Relaxed structures from a DFT study of W on Si's site at the C core of the basal 30° Shockley partial in SiC (P63mc)

They can include metastable forms and reference structures, such as a clean host or a free molecule. Learned potentials proposed many of the starting structures, and made any amorphous part.

The defect in the dipole's cell (C448Si447W, charge +1, net moment 1 μB), relaxed in r2SCAN:
896
Lattice="19.1785 -20.1684 -0.681 18.2296 20.1684 0.7312 0 0 12.3107" pbc="T T T"
Si 20.819 -2.199 0.13
C 15.38 -0.33 0.07
Si 11.829 0.283 0.071
C 17.269 -17.956 0.195
Si 20.831 -17.331 0.201
C 20.897 -5.352 0.241
Si 19.106 -4.728 0.226
C 19.052 -2.833 0.154
C 24.432 -2.799 0.184
Si 15.486 -2.22 0.184
Si 26.209 -2.136 0.197
C 15.552 -15.434 0.287
C 20.888 -15.441 0.254
Si 19.112 -14.807 0.263
C 19.142 -12.913 0.292
C 24.501 -12.922 0.319
Si 15.585 -12.288 0.325
Si 20.925 -12.287 0.294
C 15.593 -10.402 0.323
C 20.933 -10.397 0.304
Si 17.369 -9.771 0.302
Si 22.714 -9.76 0.326
C 17.361 -7.878 0.283
C 22.706 -7.86 0.319
Si 15.582 -7.26 0.297
Si 20.919 -7.243 0.284
C 15.559 -5.373 0.267
Si 13.78 -4.753 0.307
Si 24.474 -4.695 0.278
C 13.73 -2.857 0.262
C 13.806 -12.903 0.364
C 10.258 -10.391 0.426
C 26.288 -10.4 0.388
Si 12.038 -9.775 0.374
C 12.034 -7.891 0.354
Si 10.257 -7.286 0.414
Si 26.285 -7.209 0.394
C 10.253 -5.407 0.422
C 26.281 -5.298 0.36
Si 10.237 -2.332 0.435
C 10.235 -0.503 0.421
Si 28.071 -9.763 0.455
C 28.067 -7.853 0.48
Si 8.479 -4.802 0.511
Si 29.895 -4.697 0.546
C 31.673 -5.349 0.599
C 8.482 -2.928 0.57
C 29.94 -2.8 0.605
C 3.221 -2.844 0.67
Si 4.997 -2.226 0.659
Si 31.752 -2.191 0.692
C 5.082 -0.327 0.756
C 31.879 -0.296 0.839
Si 3.321 0.314 0.78
Si 8.652 0.282 0.803
Si 35.417 0.322 0.841
Si 30.141 0.345 0.912
C 3.427 2.203 0.881
C 8.831 2.148 1.028
C 30.202 2.243 1.027
Si 7.041 2.81 0.963
Si 33.738 2.846 0.964
C 7.085 4.697 1.007
Si 5.298 5.348 0.973
Si 7.111 7.867 1.047
Si 28.48 2.971 1.143
Si 10.706 5.314 1.142
Si 32.017 5.374 1.071
C 10.693 7.221 1.133
C 28.491 4.827 1.164
Si 26.711 5.42 1.241
C 26.709 7.297 1.232
Si 12.477 7.861 1.211
Si 28.489 7.903 1.172
C 12.466 9.758 1.219
Si 24.927 10.396 1.228
C 24.929 12.28 1.223
C 24.999 2.252 1.315
C 12.501 4.689 1.263
C 23.183 4.753 1.322
Si 16.082 5.352 1.328
Si 21.407 5.373 1.342
C 16.054 7.248 1.285
C 21.385 7.265 1.31
Si 17.831 7.877 1.305
Si 23.155 7.895 1.285
C 17.819 9.766 1.294
C 23.15 9.776 1.267
Si 14.251 10.394 1.264
Si 19.597 10.399 1.294
C 14.254 12.293 1.285
C 19.603 12.293 1.302
Si 12.473 12.926 1.251
Si 17.827 12.915 1.311
Si 23.158 12.904 1.271
C 17.852 14.805 1.342
C 23.174 14.791 1.303
Si 16.08 15.439 1.342
Si 21.408 15.429 1.34
Si 25.074 0.353 1.436
C 14.344 2.191 1.421
C 19.707 2.216 1.426
Si 12.532 2.792 1.361
Si 17.922 2.838 1.424
Si 23.225 2.865 1.371
C 17.867 4.727 1.357
C 16.131 17.335 1.403
Si 17.919 17.964 1.421
C 23.343 -0.297 1.524
Si 19.807 0.321 1.529
C 18 19.859 1.5
C 18.056 -0.321 1.565
Si 14.469 0.298 1.598
C 19.93 -17.958 1.725
Si 18.164 -17.327 1.743
C 16.392 -2.846 1.722
C 21.731 -2.822 1.692
Si 18.151 -2.21 1.679
Si 23.502 -2.181 1.688
C 12.697 -0.356 1.694
C 18.215 -15.438 1.796
Si 16.445 -14.805 1.826
Si 21.788 -14.81 1.803
C 21.818 -12.913 1.832
Si 18.251 -12.289 1.836
C 18.26 -10.401 1.84
Si 20.039 -9.766 1.839
C 14.699 -7.885 1.846
C 20.031 -7.871 1.824
Si 18.248 -7.253 1.815
C 18.226 -5.364 1.777
C 23.582 -5.334 1.819
Si 16.443 -4.74 1.787
Si 21.783 -4.717 1.774
C 27.207 -2.72 1.817
Si 12.839 -2.242 1.808
C 16.471 -12.912 1.855
Si 12.925 -12.277 1.914
Si 23.604 -12.289 1.856
C 12.929 -10.398 1.905
C 23.61 -10.394 1.872
Si 14.705 -9.774 1.866
Si 25.393 -9.756 1.918
C 25.388 -7.846 1.922
Si 12.92 -7.275 1.882
Si 23.598 -7.228 1.862
C 12.904 -5.392 1.865
Si 27.191 -4.652 1.905
Si 9.365 -9.778 1.974
C 9.363 -7.899 1.959
Si 7.588 -7.286 2.025
Si 28.966 -7.22 2.037
Si 11.128 -4.787 1.957
C 11.095 -2.888 1.986
C 7.593 -5.41 2.052
C 28.976 -5.316 2.053
Si 5.833 -4.758 2.111
Si 7.642 -2.263 2.142
Si 29.051 -2.158 2.146
Si 32.581 -4.721 2.162
C 5.864 -2.861 2.175
C 32.631 -2.824 2.23
Si 2.343 -2.21 2.221
Si 34.429 -2.2 2.269
C 7.74 -0.362 2.277
C 2.419 -0.313 2.297
Si 0.662 0.32 2.319
Si 5.982 0.296 2.317
Si 27.635 0.55 2.348
C 34.519 -0.305 2.368
Si 32.76 0.33 2.404
Si 4.333 2.829 2.442
C 29.274 -0.293 2.457
C 6.112 2.183 2.461
C 32.845 2.22 2.498
C 4.391 4.719 2.495
Si 31.092 2.861 2.568
C 9.794 4.657 2.642
C 31.126 4.75 2.615
Si 8.001 5.319 2.572
C 8.009 7.227 2.591
C 27.62 2.369 2.706
Si 9.786 2.746 2.65
Si 29.37 5.418 2.695
C 29.377 7.295 2.703
Si 9.794 7.858 2.661
C 9.788 9.76 2.684
Si 11.571 10.398 2.749
Si 25.852 2.917 2.825
C 25.828 4.791 2.798
Si 13.402 5.335 2.803
Si 24.055 5.396 2.845
C 13.378 7.235 2.764
C 24.044 7.281 2.821
Si 15.158 7.87 2.812
Si 20.495 7.884 2.846
Si 25.819 7.901 2.777
C 15.145 9.761 2.809
C 20.487 9.77 2.831
C 25.816 9.776 2.759
Si 16.927 10.396 2.831
Si 22.262 10.4 2.81
C 11.57 12.303 2.775
C 16.932 12.292 2.845
C 22.267 12.29 2.812
Si 15.153 12.917 2.833
Si 20.494 12.913 2.841
C 11.607 2.135 2.895
C 22.358 2.23 2.929
Si 15.247 2.827 2.948
Si 20.58 2.848 2.95
C 15.195 4.716 2.868
C 20.529 4.736 2.892
Si 18.749 5.362 2.889
C 18.723 7.256 2.85
C 15.178 14.809 2.865
C 20.516 14.801 2.873
Si 18.747 15.435 2.891
C 18.793 17.33 2.949
C 26.054 -0.247 2.99
Si 22.448 0.335 3.043
C 17.042 2.207 2.973
C 15.417 -0.335 3.125
C 20.701 -0.311 3.087
Si 17.16 0.312 3.084
C 19.052 -2.834 3.232
Si 20.817 -2.199 3.209
C 17.269 -17.956 3.272
Si 20.829 -17.329 3.278
C 20.886 -15.44 3.332
Si 19.11 -14.807 3.341
C 15.569 -5.379 3.343
C 20.897 -5.353 3.32
Si 19.107 -4.729 3.304
C 13.756 -2.873 3.327
C 24.448 -2.787 3.261
Si 15.502 -2.224 3.252
Si 26.236 -2.117 3.281
Si 11.794 0.247 3.276
C 15.553 -15.434 3.364
C 13.807 -12.904 3.442
C 19.141 -12.912 3.37
C 24.5 -12.921 3.396
Si 15.585 -12.289 3.402
Si 20.924 -12.287 3.372
C 15.594 -10.405 3.4
C 20.932 -10.397 3.382
Si 17.371 -9.773 3.379
Si 22.713 -9.761 3.404
C 12.035 -7.898 3.432
C 17.365 -7.88 3.36
C 22.706 -7.861 3.397
Si 15.587 -7.265 3.374
Si 20.919 -7.243 3.362
C 26.283 -5.298 3.436
Si 13.791 -4.766 3.38
Si 24.479 -4.688 3.356
C 10.257 -10.392 3.504
C 26.288 -10.401 3.466
Si 12.038 -9.78 3.451
Si 28.071 -9.763 3.533
Si 10.253 -7.3 3.487
Si 26.285 -7.208 3.471
C 10.246 -5.432 3.496
C 28.067 -7.853 3.557
Si 8.477 -4.802 3.587
Si 29.893 -4.698 3.628
Si 10.234 -2.333 3.599
C 31.672 -5.349 3.678
C 8.474 -2.925 3.651
C 3.212 -2.846 3.744
C 29.936 -2.802 3.696
Si 4.984 -2.224 3.73
Si 31.747 -2.186 3.777
C 5.052 -0.327 3.815
Si 3.307 0.314 3.848
C 31.86 -0.293 3.936
Si 8.584 0.263 3.868
Si 35.418 0.322 3.918
Si 30.101 0.353 4.007
C 3.421 2.204 3.958
Si 7.031 2.808 4.038
Si 33.738 2.847 4.041
Si 5.297 5.348 4.05
C 10.216 -0.515 4.146
C 8.811 2.139 4.106
C 30.205 2.241 4.111
C 7.082 4.698 4.085
Si 32.018 5.374 4.148
Si 7.111 7.866 4.124
Si 28.475 2.927 4.23
C 28.487 4.803 4.245
Si 10.706 5.306 4.208
C 10.693 7.217 4.208
C 12.507 4.691 4.331
Si 26.713 5.414 4.319
C 26.71 7.293 4.31
Si 12.477 7.859 4.287
Si 28.488 7.904 4.25
C 12.466 9.757 4.297
C 23.149 9.774 4.344
Si 14.251 10.393 4.342
Si 24.926 10.394 4.305
C 24.927 12.276 4.301
Si 12.473 12.926 4.329
Si 23.157 12.903 4.347
C 24.999 2.261 4.39
Si 12.546 2.799 4.421
Si 23.226 2.865 4.446
C 17.868 4.727 4.435
C 23.183 4.753 4.399
Si 16.083 5.352 4.404
Si 21.406 5.373 4.419
C 16.055 7.248 4.362
C 21.384 7.264 4.387
Si 17.831 7.877 4.383
Si 23.154 7.894 4.362
C 17.819 9.766 4.372
Si 19.597 10.398 4.371
C 14.254 12.293 4.362
C 19.603 12.292 4.379
Si 17.827 12.915 4.388
C 17.852 14.805 4.42
C 23.17 14.789 4.378
Si 16.08 15.439 4.419
Si 21.405 15.428 4.416
Si 25.113 0.37 4.497
C 14.363 2.192 4.49
C 19.709 2.216 4.504
Si 17.924 2.838 4.501
C 16.131 17.334 4.48
Si 17.917 17.964 4.498
C 18.054 -0.32 4.647
C 23.363 -0.288 4.585
Si 14.546 0.296 4.649
Si 19.806 0.321 4.61
C 17.999 19.86 4.577
C 12.853 -0.371 4.726
C 19.929 -17.958 4.804
Si 18.162 -17.327 4.821
C 16.394 -2.846 4.802
C 21.734 -2.819 4.768
Si 18.152 -2.209 4.758
Si 23.506 -2.173 4.76
C 18.215 -15.438 4.875
Si 16.444 -14.805 4.904
Si 21.786 -14.808 4.881
C 16.471 -12.912 4.934
C 21.818 -12.912 4.91
Si 18.251 -12.289 4.914
Si 23.605 -12.29 4.933
C 18.26 -10.401 4.918
Si 14.709 -9.78 4.944
Si 20.039 -9.767 4.918
C 14.709 -7.897 4.923
C 20.031 -7.872 4.903
Si 18.249 -7.253 4.893
Si 23.598 -7.228 4.938
C 12.932 -5.426 4.939
C 18.227 -5.365 4.856
C 23.583 -5.334 4.894
Si 16.444 -4.741 4.866
Si 21.785 -4.715 4.851
C 27.198 -2.73 4.898
Si 12.882 -2.268 4.869
Si 12.925 -12.277 4.991
C 12.93 -10.399 4.984
C 23.61 -10.395 4.951
Si 25.394 -9.756 4.995
C 9.363 -7.901 5.04
C 25.389 -7.846 5
Si 12.934 -7.294 4.958
Si 11.159 -4.85 5.014
Si 27.188 -4.656 4.983
C 11.174 -3.019 5.016
Si 9.365 -9.779 5.053
Si 7.587 -7.288 5.101
Si 28.965 -7.222 5.115
C 7.587 -5.413 5.125
C 28.973 -5.32 5.132
Si 5.825 -4.763 5.186
Si 32.582 -4.722 5.239
C 5.839 -2.873 5.248
Si 7.599 -2.261 5.199
Si 29.022 -2.147 5.225
C 32.637 -2.827 5.306
Si 2.341 -2.21 5.298
Si 34.432 -2.2 5.346
C 7.602 -0.363 5.3
C 2.417 -0.313 5.376
C 34.527 -0.306 5.444
Si 0.66 0.319 5.399
Si 5.914 0.302 5.378
C 29.162 -0.262 5.518
Si 32.773 0.331 5.474
C 6.098 2.186 5.539
Si 4.327 2.835 5.519
C 32.849 2.221 5.576
Si 31.096 2.863 5.642
C 4.388 4.722 5.572
Si 8.005 5.315 5.644
Si 9.809 2.741 5.698
C 9.8 4.653 5.713
C 31.127 4.752 5.693
C 8.01 7.224 5.669
Si 9.795 7.856 5.736
C 27.591 2.373 5.779
Si 29.372 5.42 5.764
C 13.378 7.235 5.84
C 29.378 7.296 5.778
C 9.788 9.759 5.761
C 25.815 9.775 5.837
Si 11.571 10.397 5.826
C 10.251 -0.525 5.901
Si 25.838 2.928 5.9
C 15.196 4.717 5.945
C 25.822 4.797 5.878
Si 13.403 5.336 5.877
Si 24.052 5.399 5.923
C 18.723 7.256 5.928
C 24.042 7.283 5.899
Si 15.158 7.87 5.89
Si 20.495 7.884 5.924
Si 25.818 7.9 5.854
C 15.145 9.761 5.886
C 20.486 9.77 5.909
Si 16.927 10.396 5.908
Si 22.262 10.399 5.888
C 11.57 12.302 5.853
C 16.932 12.292 5.922
C 22.267 12.289 5.89
Si 15.153 12.917 5.911
Si 20.494 12.912 5.919
C 15.179 14.808 5.943
C 25.948 -0.284 6.046
C 11.646 2.155 5.952
C 22.362 2.23 6.007
Si 15.25 2.828 6.021
Si 20.582 2.847 6.028
C 20.53 4.736 5.97
Si 18.749 5.362 5.967
C 20.515 14.8 5.95
Si 18.746 15.435 5.968
C 18.791 17.33 6.027
Si 22.459 0.336 6.113
Si 27.59 0.554 6.142
C 17.045 2.208 6.051
C 15.421 -0.332 6.218
C 20.709 -0.31 6.164
Si 11.886 0.264 6.172
Si 17.163 0.313 6.174
C 19.053 -2.833 6.311
C 24.432 -2.799 6.34
Si 15.505 -2.222 6.336
Si 20.82 -2.199 6.287
C 17.268 -17.956 6.352
Si 20.827 -17.329 6.357
C 15.552 -15.434 6.443
C 20.886 -15.44 6.409
Si 19.11 -14.807 6.419
C 19.141 -12.912 6.448
Si 20.924 -12.287 6.45
C 17.365 -7.88 6.439
Si 20.919 -7.243 6.44
C 15.569 -5.379 6.422
C 20.898 -5.353 6.397
Si 19.107 -4.728 6.383
Si 24.473 -4.695 6.434
C 13.758 -2.871 6.413
Si 26.208 -2.136 6.352
C 13.806 -12.904 6.521
C 24.503 -12.926 6.474
Si 15.585 -12.289 6.481
C 15.594 -10.405 6.481
C 20.933 -10.397 6.46
C 26.289 -10.402 6.544
Si 12.039 -9.78 6.53
Si 17.37 -9.773 6.458
Si 22.714 -9.76 6.482
C 12.036 -7.898 6.51
C 22.707 -7.86 6.474
Si 15.587 -7.264 6.452
Si 26.285 -7.209 6.55
C 26.281 -5.298 6.515
Si 13.792 -4.765 6.457
Si 10.26 -2.337 6.481
C 10.258 -10.393 6.583
Si 28.071 -9.764 6.61
C 28.067 -7.854 6.635
Si 10.254 -7.3 6.569
C 10.251 -5.431 6.569
Si 8.483 -4.803 6.646
Si 29.895 -4.697 6.701
C 8.493 -2.923 6.682
Si 8.667 0.231 6.725
C 31.673 -5.349 6.755
C 3.209 -2.848 6.823
C 29.94 -2.8 6.761
Si 4.979 -2.229 6.804
Si 31.753 -2.19 6.848
C 5.037 -0.331 6.899
Si 3.298 0.314 6.933
C 31.88 -0.296 6.995
Si 35.417 0.322 6.999
C 3.42 2.204 7.037
Si 30.142 0.345 7.067
Si 7.051 2.788 7.101
Si 33.737 2.846 7.12
Si 5.302 5.341 7.125
C 8.855 2.1 7.165
C 30.202 2.243 7.182
C 7.094 4.682 7.16
Si 32.017 5.374 7.226
Si 7.112 7.865 7.2
Si 28.48 2.971 7.298
C 28.491 4.827 7.319
Si 10.71 5.31 7.277
C 10.693 7.218 7.284
Si 28.488 7.902 7.329
C 12.508 4.696 7.409
Si 26.711 5.419 7.396
C 16.054 7.248 7.44
C 26.709 7.296 7.388
Si 12.478 7.86 7.364
Si 23.155 7.895 7.44
C 12.466 9.757 7.374
C 17.819 9.766 7.449
C 23.149 9.775 7.422
Si 14.251 10.393 7.419
Si 19.597 10.398 7.449
Si 24.926 10.394 7.384
C 14.254 12.293 7.44
C 24.927 12.277 7.38
Si 12.473 12.926 7.406
Si 23.156 12.901 7.426
C 24.999 2.252 7.471
Si 12.554 2.806 7.488
Si 23.225 2.864 7.527
C 17.867 4.727 7.514
C 23.183 4.753 7.478
Si 16.082 5.353 7.483
Si 21.406 5.372 7.498
C 21.385 7.264 7.466
Si 17.83 7.877 7.461
C 19.603 12.292 7.458
Si 17.827 12.915 7.466
C 17.852 14.805 7.498
C 23.169 14.786 7.456
Si 16.079 15.439 7.497
Si 21.403 15.426 7.494
Si 25.074 0.353 7.592
C 14.359 2.194 7.566
C 19.708 2.216 7.582
Si 17.922 2.838 7.58
C 16.13 17.334 7.56
Si 17.918 17.964 7.578
C 18.057 -0.32 7.729
C 23.343 -0.297 7.681
Si 14.498 0.301 7.72
Si 19.808 0.321 7.689
C 17.999 19.859 7.659
C 21.73 -2.822 7.849
Si 18.152 -2.209 7.839
Si 23.502 -2.181 7.844
C 12.74 -0.354 7.775
C 19.93 -17.959 7.882
Si 18.164 -17.328 7.899
C 18.226 -5.364 7.934
Si 16.443 -4.739 7.945
Si 21.783 -4.717 7.93
C 16.393 -2.844 7.884
Si 12.851 -2.245 7.936
C 18.215 -15.439 7.952
Si 16.445 -14.805 7.982
Si 21.789 -14.812 7.957
C 16.472 -12.912 8.012
C 21.82 -12.915 7.987
Si 18.251 -12.289 7.992
Si 23.606 -12.291 8.009
C 18.26 -10.401 7.997
C 23.611 -10.396 8.027
Si 14.705 -9.774 8.022
Si 20.039 -9.766 7.995
C 14.699 -7.885 8
C 20.031 -7.871 7.981
Si 12.921 -7.275 8.035
Si 18.248 -7.252 7.971
Si 23.598 -7.228 8.018
C 12.907 -5.391 8.015
C 23.582 -5.334 7.975
C 27.207 -2.72 7.972
Si 12.925 -12.276 8.07
C 12.929 -10.398 8.062
Si 9.365 -9.777 8.132
Si 25.394 -9.757 8.072
C 9.363 -7.898 8.119
C 25.388 -7.847 8.078
Si 11.132 -4.788 8.078
Si 27.191 -4.653 8.06
C 11.101 -2.887 8.061
Si 7.589 -7.283 8.178
Si 28.966 -7.221 8.192
C 7.595 -5.403 8.199
C 28.976 -5.317 8.209
Si 7.632 -2.301 8.235
C 7.702 -0.416 8.249
Si 5.828 -4.765 8.259
Si 32.581 -4.721 8.318
C 5.856 -2.872 8.316
Si 29.051 -2.158 8.301
C 32.632 -2.824 8.386
Si 2.344 -2.211 8.377
Si 34.429 -2.2 8.426
Si 5.961 0.287 8.421
C 2.42 -0.314 8.462
C 34.519 -0.305 8.526
Si 0.663 0.319 8.48
Si 27.635 0.55 8.503
C 29.274 -0.293 8.612
Si 32.76 0.33 8.561
C 6.124 2.173 8.61
Si 4.333 2.826 8.593
C 4.395 4.714 8.649
C 32.845 2.22 8.654
Si 31.092 2.861 8.723
Si 8.005 5.317 8.716
C 8.01 7.223 8.746
Si 9.835 2.757 8.755
C 9.801 4.659 8.785
C 31.126 4.75 8.771
Si 9.795 7.856 8.813
C 9.788 9.758 8.839
C 27.62 2.369 8.861
Si 29.37 5.418 8.851
C 13.377 7.236 8.919
C 29.378 7.295 8.86
Si 25.819 7.901 8.933
C 25.816 9.777 8.915
Si 11.571 10.397 8.904
C 11.57 12.302 8.93
C 11.65 2.165 9.03
Si 25.852 2.917 8.98
C 15.193 4.716 9.023
C 20.528 4.736 9.049
C 25.828 4.791 8.954
Si 13.402 5.338 8.957
Si 18.748 5.362 9.045
Si 24.056 5.396 9
C 18.722 7.256 9.006
C 24.044 7.282 8.977
Si 15.158 7.87 8.968
Si 20.495 7.884 9.002
C 15.145 9.761 8.964
C 20.486 9.77 8.987
Si 16.927 10.396 8.986
Si 22.262 10.4 8.966
C 16.932 12.292 9
C 22.267 12.289 8.969
Si 15.153 12.917 8.989
Si 20.494 12.912 8.997
C 15.178 14.809 9.021
C 20.516 14.801 9.03
Si 18.747 15.435 9.047
C 26.055 -0.247 9.145
C 17.039 2.207 9.129
C 22.357 2.23 9.085
Si 15.246 2.827 9.102
Si 20.579 2.848 9.107
C 18.794 17.33 9.107
C 20.7 -0.311 9.246
Si 17.148 0.312 9.245
Si 22.447 0.335 9.201
C 15.391 -0.329 9.286
Si 11.892 0.294 9.295
C 17.269 -17.956 9.428
Si 20.832 -17.332 9.433
C 19.05 -2.833 9.391
C 24.449 -2.787 9.416
Si 15.489 -2.22 9.41
Si 20.816 -2.198 9.367
Si 26.237 -2.117 9.436
C 15.553 -15.434 9.52
C 20.889 -15.443 9.486
Si 19.112 -14.808 9.496
C 19.142 -12.913 9.526
Si 20.925 -12.288 9.527
C 20.933 -10.398 9.537
Si 17.369 -9.771 9.535
C 17.361 -7.878 9.516
Si 15.583 -7.26 9.53
Si 20.918 -7.243 9.518
C 15.56 -5.373 9.499
C 20.896 -5.353 9.476
Si 13.782 -4.754 9.535
Si 19.105 -4.728 9.462
Si 24.48 -4.688 9.511
C 13.733 -2.858 9.484
C 13.807 -12.903 9.598
C 24.502 -12.923 9.552
Si 15.585 -12.288 9.558
C 15.593 -10.402 9.557
C 26.289 -10.401 9.621
Si 12.037 -9.774 9.607
Si 22.714 -9.761 9.559
C 12.034 -7.889 9.587
C 22.706 -7.861 9.552
Si 10.255 -7.284 9.642
Si 26.285 -7.209 9.626
C 10.251 -5.402 9.643
C 26.283 -5.298 9.591
C 10.281 -0.508 9.597
C 10.258 -10.389 9.661
Si 28.072 -9.764 9.687
C 28.067 -7.853 9.712
Si 8.475 -4.797 9.733
Si 10.243 -2.356 9.651
C 31.672 -5.349 9.833
Si 29.893 -4.698 9.783
C 8.472 -2.903 9.782
C 3.223 -2.844 9.9
C 29.936 -2.802 9.851
Si 5 -2.23 9.881
Si 31.747 -2.186 9.932
W 8.647 0.263 9.924
C 5.094 -0.33 9.971
Si 3.326 0.311 10.006
C 31.859 -0.293 10.091
Si 35.419 0.322 10.075
C 3.43 2.2 10.113
Si 30.101 0.353 10.163
Si 7.015 2.82 10.185
Si 33.738 2.847 10.197
C 7.09 4.698 10.238
Si 5.296 5.348 10.204
C 8.874 2.212 10.275
C 30.205 2.241 10.266
Si 32.018 5.374 10.304
Si 7.112 7.866 10.279
Si 28.474 2.927 10.385
C 28.487 4.803 10.401
Si 10.708 5.31 10.365
C 10.692 7.218 10.362
Si 12.477 7.859 10.443
Si 28.488 7.905 10.406
C 24.999 2.262 10.545
C 12.505 4.698 10.49
Si 26.713 5.414 10.474
C 16.053 7.247 10.519
C 21.385 7.265 10.543
C 26.711 7.295 10.465
Si 17.83 7.877 10.539
Si 23.155 7.895 10.517
C 12.466 9.757 10.452
C 17.819 9.766 10.527
C 23.15 9.776 10.5
Si 14.251 10.393 10.497
Si 19.597 10.398 10.527
Si 24.927 10.397 10.461
C 14.254 12.293 10.518
C 19.603 12.292 10.536
C 24.929 12.281 10.456
Si 12.473 12.926 10.484
Si 17.827 12.915 10.544
Si 23.158 12.903 10.504
C 23.174 14.789 10.534
C 14.354 2.195 10.649
Si 12.548 2.812 10.582
Si 23.226 2.866 10.601
C 17.865 4.726 10.592
C 23.183 4.754 10.554
Si 16.079 5.351 10.562
Si 21.406 5.373 10.575
C 17.852 14.805 10.576
Si 16.08 15.439 10.575
Si 21.408 15.428 10.572
C 16.132 17.334 10.636
C 23.363 -0.288 10.741
Si 25.114 0.37 10.653
C 19.704 2.216 10.661
Si 17.918 2.837 10.659
Si 17.919 17.964 10.655
C 18.001 19.859 10.736
C 18.041 -0.32 10.806
Si 14.501 0.301 10.814
Si 19.798 0.32 10.767
C 21.734 -2.819 10.923
Si 18.144 -2.209 10.915
Si 23.507 -2.173 10.916
C 12.763 -0.348 10.882
C 19.933 -17.96 10.959
Si 18.165 -17.329 10.976
C 18.216 -15.439 11.03
Si 21.788 -14.81 11.036
Si 18.246 -7.251 11.049
C 18.221 -5.362 11.011
C 23.583 -5.334 11.049
Si 16.437 -4.737 11.023
Si 21.785 -4.715 11.006
C 16.38 -2.841 10.96
Si 12.85 -2.242 11.027
Si 16.445 -14.805 11.059
C 16.471 -12.912 11.089
C 21.819 -12.914 11.065
Si 12.925 -12.275 11.146
Si 18.251 -12.289 11.069
Si 23.605 -12.289 11.089
C 12.929 -10.395 11.139
C 18.26 -10.401 11.074
C 23.611 -10.395 11.105
Si 14.706 -9.774 11.1
Si 20.038 -9.766 11.073
C 14.7 -7.885 11.078
C 20.029 -7.871 11.058
Si 12.924 -7.276 11.114
Si 23.598 -7.228 11.094
C 12.912 -5.396 11.096
Si 27.189 -4.656 11.139
C 27.198 -2.73 11.053
Si 9.367 -9.772 11.208
Si 25.394 -9.756 11.15
C 9.367 -7.888 11.195
C 25.389 -7.846 11.155
Si 11.139 -4.8 11.174
C 11.117 -2.926 11.177
Si 7.589 -7.282 11.256
Si 28.965 -7.222 11.27
C 7.594 -5.402 11.282
C 28.973 -5.32 11.287
Si 5.829 -4.764 11.343
Si 32.582 -4.722 11.394
C 5.855 -2.868 11.405
Si 7.628 -2.301 11.381
Si 29.022 -2.147 11.38
C 32.636 -2.827 11.461
Si 2.351 -2.21 11.455
Si 34.432 -2.2 11.502
C 7.696 -0.404 11.548
C 2.435 -0.314 11.534
Si 5.951 0.301 11.543
C 34.526 -0.306 11.6
Si 0.669 0.318 11.555
Si 32.772 0.331 11.629
C 29.162 -0.262 11.673
C 6.118 2.183 11.692
C 32.848 2.221 11.731
Si 4.331 2.831 11.674
C 4.393 4.718 11.727
Si 31.096 2.864 11.797
C 31.127 4.752 11.848
Si 8.004 5.323 11.807
C 8.009 7.227 11.824
C 27.591 2.373 11.934
Si 9.827 2.78 11.908
C 9.802 4.673 11.88
Si 29.372 5.42 11.919
C 29.378 7.297 11.933
Si 9.795 7.857 11.893
C 9.788 9.759 11.917
C 25.823 4.798 12.033
Si 13.399 5.334 12.041
C 13.376 7.234 11.999
Si 15.157 7.869 12.046
Si 25.819 7.903 12.01
C 15.145 9.761 12.042
C 25.818 9.78 11.992
Si 11.571 10.397 11.982
Si 22.263 10.4 12.044
C 11.57 12.302 12.008
C 22.268 12.291 12.046
C 11.633 2.167 12.114
Si 25.838 2.928 12.055
C 15.191 4.715 12.104
C 20.53 4.736 12.125
Si 18.749 5.362 12.122
Si 24.053 5.4 12.078
C 18.723 7.256 12.084
C 24.043 7.285 12.054
Si 20.496 7.884 12.08
C 20.487 9.771 12.064
Si 16.927 10.395 12.064
C 16.932 12.292 12.078
Si 15.153 12.917 12.066
Si 20.495 12.913 12.075
C 15.179 14.808 12.098
C 20.518 14.802 12.107
Si 18.748 15.436 12.124
C 25.948 -0.285 12.201
C 17.035 2.207 12.21
C 22.361 2.23 12.161
Si 15.24 2.826 12.185
Si 20.581 2.847 12.183
C 18.798 17.331 12.183
C 20.708 -0.311 12.317
Si 17.141 0.312 12.331
Si 22.459 0.336 12.267
Si 27.59 0.554 12.297
